Simulation summary

| Formula | Space group | System | Method | Result |
|---|---|---|---|---|
| Cu2Pt3W | P4/mmm | - | HSE06 | average DOS within approximately ±0.2 eV of the Fermi level 0.397 states/eV per atom |
| AuNb2B2 | Cmmm | - | rev-vdW-DF2 | average DOS within approximately ±0.2 eV of the Fermi level 0.377 states/eV per atom |
| PdFe3O | Pm-3m | - | optB86b-vdW+SOC | average DOS within approximately ±0.2 eV of the Fermi level 0.910 states/eV per atom; largest single-site spin moment (m_max) 2.565 Bohr magnetons; largest absolute orbital contribution to an atom's magnetic moment 0.069 Bohr magnetons |
| PdAuNiSn2 | P3m1 | - | PBEsol | average DOS within approximately ±0.2 eV of the Fermi level 0.409 states/eV per atom; GH 23.33 GPa; isotropic Young's modulus in the Voigt–Reuss–Hill (VRH) scheme 65.85 GPa; elastic stiffness c11 157.8 GPa; elastic stiffness c12 118.2 GPa; elastic stiffness c13 89.54 GPa |
| CuAl | P6/mmm | +2.4% axial strain in the [1-100] direction | WC | average DOS within approximately ±0.2 eV of the Fermi level 0.304 states/eV per atom |
| Hf2V3Pt | R-3m | +1.5% uniaxial strain along [0001], other dimensions held | HSE06 | average DOS within approximately ±0.2 eV of the Fermi level 0.598 states/eV per atom; strain energy per atom 3.730 meV/atom; σ_uniaxial (tensile > 0) 4.910 GPa |
| FeAu2Cu | P4/mmm | - | PBEsol | average DOS within approximately ±0.2 eV of the Fermi level 0.647 states/eV per atom; average Fermi velocity 4.823 10⁵ m/s; spin polarisation of the electronic states near the Fermi level -52.98 %; GH 42.10 GPa; isotropic Young's modulus in the Voigt–Reuss–Hill (VRH) scheme 116.8 GPa; elastic stiffness c11 203.5 GPa |
| AgPt5Si | P4/mmm | - | LDA | average DOS within approximately ±0.2 eV of the Fermi level 0.756 states/eV per atom |
| AlB2-type CaSi2 | P6/mmm | - | WC | average DOS within approximately ±0.2 eV of the Fermi level 0.507 states/eV per atom; average Fermi velocity 6.794 10⁵ m/s |
| ZnNiIrTa | I-4m2 | - | HSE06 | average DOS within approximately ±0.2 eV of the Fermi level 0.055 states/eV per atom |
| PdAuIn2 | P-3m1 | +3% biaxial strain in the (0001) plane | LDA | average DOS within approximately ±0.2 eV of the Fermi level 0.418 states/eV per atom; average Fermi velocity 9.255 10⁵ m/s; strain energy per atom 18.42 meV/atom; average in-plane normal stress (+ tensile, − compressive) 4.726 GPa |
| FePt2Ni | P4/mmm | -0.75% uniaxial strain along [001] | HSE06 | average DOS within approximately ±0.2 eV of the Fermi level 0.248 states/eV per atom; spin polarisation of the electronic states near the Fermi level -38.76 %; largest single-site spin moment (m_max) 3.752 Bohr magnetons; strain energy per atom 0.551 meV/atom; σ_uniaxial (tensile > 0) -1.609 GPa |
| Ge2C3 | Imma | - | r2SCAN | average DOS within approximately ±0.2 eV of the Fermi level 0.137 states/eV per atom |
| Ta6Te3S | Amm2 | -3% uniaxial strain along [010], other dimensions held | r2SCAN+D3(BJ) | average DOS within approximately ±0.2 eV of the Fermi level 0.559 states/eV per atom; σ_uniaxial (tensile > 0) -7.745 GPa |
| LuAg2In | Fm-3m | - | HSE06 | average DOS within approximately ±0.2 eV of the Fermi level 0.257 states/eV per atom; average Fermi velocity 9.493 10⁵ m/s |
| GaZn2Sc3 | P-3m1 | -1.6% (0001) biaxial strain | PBEsol | average DOS within approximately ±0.2 eV of the Fermi level 0.788 states/eV per atom; strain energy per atom 6.420 meV/atom; average in-plane normal stress (+ tensile, − compressive) -3.638 GPa |
| Al2InZr | I-4m2 | - | rev-vdW-DF2 | average DOS within approximately ±0.2 eV of the Fermi level 0.332 states/eV per atom; average Fermi velocity 6.314 10⁵ m/s |
| GaY3Se2 | Immm | -2% (001) biaxial strain | HSE03 | average DOS within approximately ±0.2 eV of the Fermi level 0.168 states/eV per atom; strain energy per atom 8.818 meV/atom; average in-plane normal stress (+ tensile, − compressive) -2.954 GPa |
| LaSi | Pnma | cell parameters taken from ZrSi | HSEsol | average DOS within approximately ±0.2 eV of the Fermi level 0.543 states/eV per atom |
| Ti2GeN | R-3m | - | vdW-DF3-opt2 | average DOS within approximately ±0.2 eV of the Fermi level 0.632 states/eV per atom; average Fermi velocity 4.005 10⁵ m/s |
| Zn3Si | Cmmm | cell parameters taken from Cu3Si | r2SCAN+SOC | average DOS within approximately ±0.2 eV of the Fermi level 0.246 states/eV per atom |
| GaCr2B | P63/mmc | - | HSE06 | average DOS within approximately ±0.2 eV of the Fermi level 0.307 states/eV per atom; GH 121.9 GPa; isotropic Young's modulus in the Voigt–Reuss–Hill (VRH) scheme 304.4 GPa; elastic stiffness c11 318.7 GPa; elastic stiffness c12 134.2 GPa; elastic stiffness c13 148.3 GPa |
| Ti3S3SeTe2 | P31m | - | r2SCAN+D3(BJ)-ATM | average DOS within approximately ±0.2 eV of the Fermi level 0.331 states/eV per atom |
| Y4Si3Ge | Cm | - | HSE06 | average DOS within approximately ±0.2 eV of the Fermi level 0.409 states/eV per atom |